crystal	space group	theory	bulk modulus B [GPa]
TiTe	P6̄m2	DFT (PBEsol)	101